Simulation summary

1. Li2CaAl2Ge2 (R-3m): r²SCAN reflectivity at 450 nm 55 %, reflectivity at 550 nm 52 %, reflectivity at 633 nm 48 %, reflectivity at 650 nm 47 %
2. CsHg2F5 (Immm): r²SCAN ΔE_hull 26 meV/atom, cohesive energy (E_coh) 2.71 eV atom⁻¹, calculated density 7.73 g/cc, formation energy per atom including spin-orbit coupling -1.941 eV atom⁻¹
3. C6H4O2NCl (P-1, #2): r2SCAN+rVV10 electron density-of-states effective mass 3.0 m_e, 300 K effective density of conduction-band states N_C 1.3e+20 cm⁻³, energy difference between the first and second conduction bands 0.05 eV, hole effective mass 7.4 m_e, m*_DOS,h 6.4 m_e, effective density of states for holes at T = 300 K 4.1e+20 cm⁻³
4. Mg3Pt (P6_3/mmc, #194): r²SCAN resistivity–mean free path product along the worst axis 11.4 ×10⁻¹⁶ Ω m²
5. NiPt5Se12 (C2/m, #12): r2SCAN+rVV10 N_3d(E_F) of Ni in states/(eV·Ni atom) 0.37, N_5d(E_F) of Pt in states/(eV·Pt atom) 0.049, N_4p(E_F) of Se in states/(eV·Se atom) 0.10
6. PrSiAs3 (Pna2_1, #33): r²SCAN N_5d(E_F) of Pr in states/(eV·Pr atom) 0.046, N_3p(E_F) of Si in states/(eV·Si atom) 0.005, N_4s(E_F) of As in states/(eV·As atom) 0.005, N_4p(E_F) of As in states/(eV·As atom) 0.095
7. HfAgSi (P-6m2): r²SCAN Si-site V_zz 2.98 ×10²¹ V/m², EFG asymmetry parameter η at the Si site 0.00
8. LiBa2GaS4 (P2_1/m, #11): r2SCAN+rVV10 energy separation ΔE to the next valence band 0.12 eV
9. TiCuZn (P-6m2): r²SCAN formation enthalpy -0.16 eV atom⁻¹
10. SrIrTeO6 (P-31c, #163): r²SCAN band-gap shift per unit pressure -2.9 meV/GPa, calculated bandgap volume deformation potential α_V 0.27 eV, calculated dE_g^dir/d ln V 0.03 eV, volume scaling exponent of the magnetic moment 0.10, hydrostatic bulk modulus 93.9 GPa
11. TlYV2O8 (I-4m2): r²SCAN ΔE_hull 32 meV/atom, cohesive energy (E_coh) 5.71 eV atom⁻¹, calculated density 5.48 g/cc, formation energy per atom including spin-orbit coupling -2.506 eV atom⁻¹
12. CoSnF6·6H2O (P-1, #2): r2SCAN+U+rVV10 magnetization M 0.12 μ_B/atom
13. Sc3IrGaAl2Ge2 (Amm2, #38): r²SCAN C44 69.9 GPa, C55 98.2 GPa, C66 99.2 GPa
14. C10H12ClN3O3S (Cc): r2SCAN+rVV10 N 2p electron count per atom (filled states) 3.8, N 2p-band center vs. VBM (occupied states) -5.39 eV, S 3p electron count per atom (filled states) 1.6, S 3p-band center vs. VBM (occupied states) -7.35 eV, Cl 3p electron count per atom (filled states) 5.7, Cl 3p-band center vs. VBM (occupied states) -0.62 eV
15. Ni5AlB2 (Immm): r²SCAN density of states at the Fermi level 0.42 per eV per atom
16. Sc4Co2CuZn (R-3m, #166): r²SCAN volume scaling exponent of the magnetic moment 1.65, hydrostatic bulk modulus 90.7 GPa
17. HgZnS2 (Pmn2_1, #31): r²SCAN compression modulus 66 GPa
18. Ba3Ag2Sn3 (Cmcm, #63): r²SCAN DOS at the Fermi level (SOC included) 0.65 per eV per atom
19. AcCdSi (Imma, #74): r²SCAN reflectivity at 450 nm 44 %, reflectivity at 550 nm 53 %, reflectivity at 633 nm 51 %, reflectivity at 650 nm 51 %
20. YPt3Ga2 (P6/mmm, #191): r²SCAN spectral width of the indefinite-permittivity range 0.00 eV, mean imaginary dielectric constant ε₂ due to interband transitions at wavelengths of 800 to 2500 nm 25
21. K2CdP2O7 (C2/c, #15): r2SCAN shifted to the HSE06 gap direct absorption onset at α = 1 μm⁻¹ 7.02 eV, calculated energy difference ΔE (absorption onset minus band gap) 1.11 eV, direct absorption onset at α = 10 μm⁻¹ 7.59 eV, α_direct at λ = 589 nm 0.00 per μm, ideal PCE at 0.5 μm absorber thickness (direct transitions only) 0.0 %
22. MnSb2H4F16 (P-1, #2): r2SCAN+U+rVV10 formation enthalpy -2.27 eV atom⁻¹
23. Hf2Ti3In2 (C2/m, #12): r²SCAN (remark: metallic, and in good metals electrons carry most of the heat) bulk/shear modulus ratio 2.30, longitudinal sound velocity 4.30 km s⁻¹, sound velocity v_T (shear mode) 2.25 km s⁻¹, mean sound velocity v_m 2.52 km s⁻¹, Debye temperature θ_D 276 K, minimum lattice thermal conductivity 0.67 W m-1 K-1
24. CaYAg2Ga4 (Amm2, #38): r²SCAN minimum Ga–Ga interatomic distance 2.56 Å, closest Ag–Ga contact distance 2.74 Å, closest Y–Ga contact distance 3.05 Å, closest Ca–Ag contact distance 3.06 Å